First-principles data

1. H/Co(0001) adlayer system with atomic H, 0.85 nm² of surface per periodic cell: rev-vdW-DF2 work function at a coverage of 23.5 per nm² 5.09 eV, mean net charge per adsorbate from Bader analysis, coverage 23.5 per nm² -0.25 e
2. NiSi (space group Pnma), unsupported Ø 0.6 nm nanowire with [010] axial orientation, made, 8 atoms/cell, cell formula Ni₄Si₄: PBEsol on rescaled r²SCAN geometries (remark: this method missed its lab check on elements' work functions) WF 4.59 eV
3. Pd(110) surface carrying 18.7 adsorbed chlorine atoms per nm², with no termination before adsorption, simulation cell with a 0.86 nm² cross-section parallel to the surface: rev-vdW-DF2//r²SCAN+rVV10 (remark: a rebuilt layer, which a real surface needn't reach; its electronic state is in doubt; r2SCAN+rVV10 missed its lab check on level shifts; r2SCAN+rVV10's magnetism here may be an artefact) surface work function 5.97 eV, work function change upon surface modification 0.93 eV
4. Si/Mo(321) adlayer system with atomic Si, 1.11 nm² of surface per periodic cell: rev-vdW-DF2 work function at a coverage of 13.5 per nm² 4.74 eV, mean net charge per adsorbate from Bader analysis, coverage 13.5 per nm² -0.16 e, work function at a coverage of 16.2 per nm² 4.81 eV, mean net charge per adsorbate from Bader analysis, coverage 16.2 per nm² -0.12 e
5. an adlayer of N(CH3)3 on Al-terminated Al3Ti(110), 1.4 nm² cell: rev-vdW-DF2 (remark: at best metastable in rev-vdW-DF2) work function at a coverage of 2.9 per nm² 2.24 eV
6. an adlayer of Me-amd on Al-terminated RuAl(100), 1.61 nm² cell, Me-amd: N,N'-dimethylacetamidinate: rev-vdW-DF2 (remark: a forced packing, past saturation) work function at a coverage of 4.3 per nm² 2.09 eV, mean net charge per adsorbate from Bader analysis, coverage 4.3 per nm² -0.98 e
7. Ir (space group Fm3̄m), freestanding (111) thin film (t = 0.89 nm), 4 monolayers: RPBE on rescaled r²SCAN geometries (remark: this method missed its lab check on elements' work functions) WF 5.38 eV
8. RhAl (space group Pm3̄m), freestanding (110) thin film (t = 0.63 nm), 3 monolayers: r2SCAN (remark: this method missed its lab check on elements' work functions) WF 4.81 eV
9. an adlayer of C6H6 on Ru/Si-terminated CsCl-type RuSi(110), 0.97 nm² cell: rev-vdW-DF2 work function at a coverage of 1.0 per nm² 4.31 eV, mean net charge per adsorbate from Bader analysis, coverage 1.0 per nm² -0.16 e, work function at a coverage of 2.1 per nm² 3.91 eV, mean net charge per adsorbate from Bader analysis, coverage 2.1 per nm² -0.21 e
10. adlayer of cod on Al-terminated θ-CuAl2(001), 1.46 nm² cell, cod: 1,5-cyclooctadiene: rev-vdW-DF2 (remark: lies above a mixture of thinner and denser layers in rev-vdW-DF2) work function at a coverage of 1.4 per nm² 4.08 eV, mean net charge per adsorbate from Bader analysis, coverage 1.4 per nm² -1.33 e, work function at a coverage of 2.1 per nm² 4.10 eV, mean net charge per adsorbate from Bader analysis, coverage 2.1 per nm² -1.34 e
11. adlayer of MoCp on Si-terminated hexagonal MoSi2(10-11), 1.78 nm² of surface per periodic cell: rev-vdW-DF2 (remark: lies above a mixture of thinner and denser layers in rev-vdW-DF2) work function at a coverage of 2.8 per nm² 3.79 eV, mean net charge per adsorbate from Bader analysis, coverage 2.8 per nm² 0.22 e
12. Cu(100) surface carrying 23.7 adsorbed hydrogen atoms per nm², with no termination before adsorption, simulation cell with a 1.01 nm² cross-section parallel to the surface: RPBE//r²SCAN+rVV10 (remark: a rebuilt layer, which a real surface needn't reach; r2SCAN+rVV10 missed its lab check on level shifts) surface work function 4.76 eV, work function change upon surface modification 0.42 eV
13. W(110) surface carrying 4.7 adsorbed fluorine atoms per nm², with no termination before adsorption, simulation cell with a 0.85 nm² cross-section parallel to the surface: RPBE//r²SCAN+rVV10 (remark: r2SCAN+rVV10 missed its lab check on level shifts) surface work function 4.74 eV, work function change upon surface modification 0.10 eV
14. an adlayer of acac on Ni-terminated δ-Ni2Si(100) (axes b < a < c), 1.05 nm² cell, acac: acetylacetonate: rev-vdW-DF2 work function at a coverage of 3.8 per nm² 3.09 eV, mean net charge per adsorbate from Bader analysis, coverage 3.8 per nm² -0.69 e
15. CoSi (space group P213), free-standing 1.31 nm thick (100) film, 24 atomic layers, both faces Co/Si-terminated and cut 0.87 Å above the next Co/Si layer: RPBE on rescaled r²SCAN geometries (remark: this method missed its lab check on elements' work functions) WF 4.43 eV
16. NiSi₂ (space group Fm3̄m), freestanding (110) thin film (t = 0.38 nm), 2 monolayers: PBEsol on rescaled r²SCAN geometries (remark: this method missed its lab check on elements' work functions) WF 4.54 eV
17. Al(100) surface carrying 6.3 adsorbed oxygen atoms per nm², with no termination before adsorption, simulation cell with a 1.27 nm² cross-section parallel to the surface: r²SCAN+rVV10 (remark: a rebuilt layer, which a real surface needn't reach; this method missed its lab check on level shifts) surface work function 3.96 eV, work function change upon surface modification -0.46 eV
18. an adlayer of atomic H on Pt(111), 1.29 nm² cell: rev-vdW-DF2 work function at a coverage of 23.3 per nm² 4.51 eV, mean net charge per adsorbate from Bader analysis, coverage 23.3 per nm² 0.01 e
19. an adlayer of atomic P on Si-terminated IrSi(011) (axes b < a < c), 1.57 nm² cell: rev-vdW-DF2 (remark: the surface itself rearranges) work function at a coverage of 16.5 per nm² 4.70 eV, mean net charge per adsorbate from Bader analysis, coverage 16.5 per nm² -0.07 e
20. MoP (space group P6̄m2), freestanding (112̄0) thin film (t = 1.78 nm), 11 monolayers: r2SCAN (remark: this method missed its lab check on elements' work functions; magnetic here, unlike the bulk, perhaps spuriously) WF 4.48 eV
21. layer of OH adsorbed on the silicon-terminated (021) face of C49-TiSi₂ (indexed with a < c < b), 1.36 nm² of surface per periodic cell: rev-vdW-DF2 work function at a coverage of 5.9 per nm² 3.85 eV, mean net charge per adsorbate from Bader analysis, coverage 5.9 per nm² -0.81 e, work function at a coverage of 7.4 per nm² 3.75 eV, mean net charge per adsorbate from Bader analysis, coverage 7.4 per nm² -0.81 e
22. an adlayer of atomic H on Al-terminated γ-TiAl(110), 1.37 nm² cell: rev-vdW-DF2 work function at a coverage of 23.4 per nm² 5.63 eV, mean net charge per adsorbate from Bader analysis, coverage 23.4 per nm² -0.74 e
23. adsorbed O atoms on the Si-terminated PtSi(011) facet (b < a < c setting), 1.58 nm² of surface per periodic cell: rev-vdW-DF2 work function at a coverage of 0.6 per nm² 5.57 eV, mean net charge per adsorbate from Bader analysis, coverage 0.6 per nm² -1.35 e
24. adlayer of iPr-dad on Si-terminated CoSi2(111), 1.49 nm² cell, iPr-dad: 1,4-diisopropyl-1,4-diazabutadiene: rev-vdW-DF2 work function at a coverage of 0.7 per nm² 4.18 eV, mean net charge per adsorbate from Bader analysis, coverage 0.7 per nm² -1.28 e, work function at a coverage of 1.3 per nm² 3.79 eV, mean net charge per adsorbate from Bader analysis, coverage 1.3 per nm² -1.33 e, work function at a coverage of 2.0 per nm² 3.57 eV, mean net charge per adsorbate from Bader analysis, coverage 2.0 per nm² -1.51 e